Computed values

According to DD-PBE0 on r²SCAN+rVV10 geometries, Al-doped rutile TiO2 with 1 Al replacing Ti and 1 interstitial H per 8 formula units (lowest arrangement found, (101) film clamped to the lattice of IrO2, space group P1) (remark: not checked against measurements; for one orientation of the dopants) has a computed VBM–CBM gap of 3.54 eV.
According to r²SCAN on r²SCAN+rVV10 geometries, an N atom (in a molecule with no bond to the surface; bonded to 2 H and C; accepting an H bond from O) of intact adsorbed aniline on hydroxylated (0001) surface of α-Al2O3 with a bridging OH density of 15.3 nm⁻² (coverage 0.73 per nm²) has a Bader charge on N in the ground state of -1.28 e, a Bader charge on N in the core-hole state, including the charge of the hole of -1.23 e and a Bader electron gain ΔN of the adsorbate in response to core ionization (overestimates the transferred charge) of 0.07.
According to a collision-limit estimate on ωB97M(2)//PBE0-D3(BJ), the gas-phase reaction InCl(OH)2 → In(OH)2 + Cl (remark: not checked against measurements) has a maximum possible log10 k∞ at 200 °C, k∞ in s⁻¹ of -23.9, a maximum possible log10 k∞ at 300 °C, k∞ in s⁻¹ of -16.8 and a maximum possible log10 k∞ at 400 °C, k∞ in s⁻¹ of -11.8.
According to r²SCAN-D4/SMD//B3LYP-D4, the aqueous cleavage of the Si-O bond of Si(OH)3-OSiH3 (a cluster model of SiO2) by HF with H3PO4 (3 further explicit waters, etchant at 1 mol/L, its parts already together, associative path) (remark: this method missed its lab check) has a ΔG‡(25 °C, largest rise from reactants or any earlier minimum) of 43.0 kJ mol⁻¹ and a log10 of the reaction rate per bond in 1/s from the Eyring equation at 25 °C with the preassociated etchant complex at 1 M of 5.3.
At the LAK + Landauer transport level, interstitial B at the Σ3 (112)[1-10] symmetric tilt grain boundary in CsCl-type NiAl (2.49 solute atoms per nm²) (remark: the same calculation in r2SCAN missed its lab check on pure metals' clean boundaries; may not be converged) shows a RA_doped − RA_clean of 0.162 fΩ m², an AR of 0.468 fΩ m², a mean probability of electron backscattering at the interface of 32.9 % and a specific Landauer conductance (per unit area) of 0.7016 ×10¹⁵ S/m².
At the r²SCAN-D4/SMD//B3LYP-D4 with no outer waters level, the aqueous conversion of [Cu(C2H5O7P2)(OH)(H2O)2]²⁻ (square pyramidal, doublet, ligand bound by 2 phosphoryl O, protonated at alcohol O and phosphoryl O) to [Cu(C2H5O7P2)(OH)(H2O)2]²⁻ (square planar, doublet, ligand bound by 1 phosphoryl O, protonated at alcohol O and phosphoryl O) (ligand, in any protonation state: 1-hydroxyethane-1,1-diphosphonate) (remark: not checked against measurements) shows a standard Gibbs energy change at 25 °C of 14.0 kJ mol⁻¹.
According to r2SCAN meta-GGA, the 13 O atoms (those within 4 Å of the defect) at interstitial H (charge -1; as H on metal; nearest metals In at 1.8 Å, Ga at 2.1 Å, Ga at 2.6 Å, Ga at 2.8 Å and Ga at 2.8 Å) in a-InGaZnO4 model prepared by cooling at 3 K/ps (remark: not checked against measurements; a learned potential made the glass; usually not the lowest form at this charge; includes a lasting rearrangement of the glass; without the cell's charged background, about 0.2 eV higher per unit of positive charge) has a mean O 1s ΔBE (initial state, same atoms, defective minus defect-free) of -0.13 eV.
According to optB88-vdW//r²SCAN+rVV10, the reaction O-H* + MoO2Cl2 → O-MoOCl2(OH)* at a full inhibitor layer of butylphosphonic acid (bound by BuPO3H2 + OH* → PC4H10O3* + H2O; 4.7 per nm²), less one molecule per cell, on amorphous Ta2O5 surface bearing 4.7 OH groups per nm² (1.27 nm² cell) (remark: not checked against measurements; a surface atom is drawn up, over an unknown barrier; an unconfirmed saddle; one patch of a glass that a learned potential made; the reference layer relaxed to a lower form; the slab has a lower form) has a TS energy relative to separated reactants of 0.91 eV, a transition-state energy relative to the adsorbed state of 2.16 eV and a ΔE_TS = E_TS(with inhibitor) − E_TS(without inhibitor), best site on each surface of 2.45 eV.
At the rev-vdW-DF2 level, the splitting of surface-bound SiHI2 into surface-bound SiHI and one iodine adatom on the molybdenum/silicon-terminated (110) face of tetragonal MoSi2 shows a TS Si···I distance (bond cleavage) of 4.22 Å, a transition-state imaginary-mode wavenumber with immobile slab atoms, sign dropped of 43 cm^-1, a Q_ads^TS (Bader, net) of -0.57 e and a ZPE(TS) − ZPE(reactant state) of -0.02 eV.
At the r²SCAN+rVV10//rev-vdW-DF2 level, the TiSi (011) surface (Pnma) (outer planes as cut: Si2/Si2/Ti2/Ti2 at depths of 0.0/0.6/1.4/2.1 Å, axes: 6.5 × 3.6 × 5.0 Å) (remark: not checked against measurements) shows a work function of 5.14 eV.
According to DFT-LDA, ZrO2:Sc (Pca2₁, 6.25% cation-site substitution, 1.56% of O sites vacant for charge balance) ((001) film at +2% biaxial strain, one quasi-random Zr30Sc2O63 cell) (remark: not checked against measurements) has an a-axis lattice parameter of 5.305 Å, a b lattice parameter of 5.115 Å and a unit-cell parameter c of 4.975 Å.
According to r²SCAN+SOC + Boltzmann transport with a constant relaxation time, LuNiGa2 (Cmcm) (r2SCAN structure, axes a < c < b) (remark: the same calculation in r2SCAN missed its lab check on Hall coefficients for a constant mean free path) has an ordinary Hall coefficient R_0 at 295 K in a weak field parallel to a (negative for electron-like carriers) of 1.38 ×10⁻¹⁰ m³/C, a normal Hall coefficient at 295 K (low field along b, negative for n-type conduction) of 5.19 ×10⁻¹⁰ m³/C, an initial slope dρ_H/dB of the ordinary Hall resistivity at 295 K for B ∥ c (negative if electron-like) of 3.77 ×10⁻¹⁰ m³/C and an orientationally averaged weak-field ordinary Hall coefficient at 295 K of 3.45 ×10⁻¹⁰ m³/C.
According to r2SCAN meta-GGA, N at the Cu(111)/Ta2N(0001) coincidence interface (trigonal Ta2N, Ta-terminated) (one solute atom per 0.72 nm², matched at 13:9 surface cells, rotated by 13.9°, Ta2N strained by -1.2% and -1.2%) (remark: not checked against measurements; an idealized interface, with no sites tried inside the Ta2N; the conductor would break within itself first) has an energy to move a solute from an interstitial site in bulk Cu to the Cu fracture surface (negative if bound) of -0.68 eV.
At the r2SCAN meta-GGA level, a Zn atom (bonded to 4 O; 3.02 Å from the defect) at interstitial H (charge -1; as a hydroxyl; nearest metals Zn at 2.5 Å, In at 2.6 Å, Zn at 2.6 Å, Zn at 2.9 Å and Zn at 3.0 Å) in amorphous In-Ga-Zn-O (In:Ga:Zn = 1:1:2) (remark: not checked against measurements; a learned potential made the glass; it may ionize in a larger cell; metals trap two of the electrons, and in HSE06 such forms are almost never as stable as charge +1; includes a lasting rearrangement of the glass; without the cell's charged background, about 0.2 eV higher per unit of positive charge; with the core hole its sign may differ) shows an initial-state ΔBE(Zn 1s) vs. the Zn mean in the defect-free film of 0.09 eV and a Zn 1s binding energy shift without final-state effects, relative to the same atom in the absence of the defect of -0.01 eV.
At the r²SCAN on r²SCAN+rVV10 geometries level, a freestanding HfO2 membrane with (112) faces and 7 cation layers, derived from the tetragonal P42/nmc polymorph (indexed on a 3.6 × 3.6 × 5.2 Å cell, bare) (remark: not checked against measurements) shows a ΔE_bulk of the parent phase relative to the m-phase (P21/c) of 147.5 meV per cation.
According to PBE0-D3(BJ)//ωB97X-D3(BJ), gaseous Si(CF3) (name: (trifluoromethyl)silicon) (remark: this method's mean absolute error is over its lab check's limit) has an adiabatic electron affinity EA_ad of 1.94 eV.
At the HSE06 hybrid DFT level, a Ga vacancy defect (Vac_Ga) in beta-Ga2O3 (charge -1, spin 1, on the Ga site with 4 O at a mean 1.84 Å, about C2h symmetry, nucleus: Ga with 6 O at 1.97 to 2.03 Å, part of the defect, 3.72 Å from the atom with the most spin) (remark: the isotropic part lacks core polarization) shows a gallium-69 contact hyperfine constant of -1.82 MHz and a b(⁶⁹Ga) (axial hf term, A∥ = a + 2b) of 0.38 MHz.
According to optB88-vdW//r²SCAN+rVV10, the reaction [C4H9O3P]H* + HfCl4 → [C4H9O3P]HfCl3* + HCl at a full inhibitor layer of butylphosphonic acid (bound by BuPO3H2 + OH* → PC4H10O3* + H2O; 3.4 per nm²) on amorphous SiO2 surface bearing 4.1 OH groups per nm² (1.45 nm² cell) (remark: not checked against measurements; an unconfirmed saddle; one patch of a glass that a learned potential made; the slab has a lower form) has a TS energy relative to separated reactants of -1.16 eV and a transition-state energy relative to the adsorbed state of 0.80 eV.
According to optB88-vdW//rev-vdW-DF2, Mo(111) with adsorbed HI (remark: the same calculation in rev-vdW-DF2 missed its lab check) has an adsorption energy E_ads (negative = bound) of -0.76 eV.
According to transition-state theory on optB88-vdW//r²SCAN+rVV10, the reaction [CH3O3S]* + HfCl4 → Cl* + [CH3O3S]HfCl3 at a full inhibitor layer of methanesulfonic acid (bound by MeSO3H + NH2* → CH3SO3* + NH3; 3.4 per nm²) on amorphous Si3N4, surface groups: 4.3 NH2/nm² + 4.3 NH/nm² (1.16 nm² cell, gas at 10 Pa) (remark: not checked against measurements; from a constrained structure, not a true saddle; its edge-sharing tetrahedra may be unusually reactive; one patch of a glass that a learned potential made; the slab has a lower form; with estimated vibrations) has a common logarithm of the net per-site reaction rate in s⁻¹ at 150 °C, competition from other reactions ignored of -10.7, a common logarithm of the net per-site reaction rate in s⁻¹ at 250 °C, competition from other reactions ignored of -6.5 and a common logarithm of the net per-site reaction rate in s⁻¹ at 350 °C, competition from other reactions ignored of -5.4.
At the harmonic transition-state theory on RPBE//rev-vdW-DF2 level, the reaction NbCp2* → Nb(cyclo[CCHCHCHCH])(Cp)* + H* on Si-terminated NbSi2(10-12) shows a log10 of the forward rate constant in s⁻¹ at 200 °C of 12.9, a log10 of the forward rate constant in s⁻¹ at 300 °C of 13.0, a log10 of the forward rate constant in s⁻¹ at 400 °C of 13.1 and a log10 k_b (s⁻¹ per site, unit coverages) at 300 °C of 5.1.
According to r²SCAN on HSE06 geometries, a Mg substitutional on Hf (Mg_Hf) in HfZrO4 (Pc) (polar orthorhombic phase, Hf and Zr in alternate (001) planes, charge -1, spin 1/2, about C1 symmetry, nucleus: O with 2 Hf at 2.03 to 2.21 Å and 1 Zr at 2.17 Å, 2.6 Å from the atom with the most spin) has a ¹⁷O C_Q of 1.80 MHz and a ∫(ρ↑ − ρ↓) dV over the atom's Voronoi cell of 0.090 electrons.
At the r²SCAN+rVV10 level, the reaction SiMe3(NHSiMe3) → C6H18NSi2* + H* (by C-H scission; SiMe3(NHSiMe3) = hexamethyldisilazane) on bare Ru(0001) (1.01 nm² cell) (remark: this method missed its lab check on barriers) shows a transition-state energy relative to the adsorbed state of 0.30 eV and a TS energy relative to separated reactants of -0.76 eV.
According to ωB97M-V/C-PCM//B3LYP-D4, the aqueous cleavage of the Si-N bond of Si(OH)3-NH2 (a cluster model of silicon nitride) by HF2⁻ with NH4⁺ (3 further explicit waters, etchant at 1 mol/L, its parts already together, associative path) (remark: this method missed its lab check) has a free energy of the pre-reaction complex with respect to the isolated reactants at 25 °C of 4.8 kJ mol⁻¹, a Gibbs free energy of the first transition state (Si-F bond formation) relative to the separated reactants at 25 °C of 23.4 kJ mol⁻¹, a Gibbs free energy of the intermediate (adduct) relative to the separated reactants at 25 °C of -29.9 kJ mol⁻¹, a free energy of the second transition state (Si–N bond breaking) relative to the isolated reactants at 25 °C of -18.2 kJ mol⁻¹ and a ΔG(separated reactants → product complex) at 25 °C of -39.6 kJ mol⁻¹.